Computed values

Formula, Symmetry, Case, Functional, Remark, a_iso(⁷³Ge) [MHz], b(⁷³Ge) (hyperfine tensor with A∥ = a + 2b) [MHz]
diamond-cubic Ge, Fd-3m, "Pt on Ge's site, at the measured lattice, charge +1, spin 1/2, about C3v symmetry, nucleus: Ge with 4 Ge at 2.45 to 2.46 Å, 6.21 Å from the atom with the most spin, mean of 3 alike", HSE06, sensitive to the k-mesh; the isotropic part lacks core polarization, -9.79, -0.91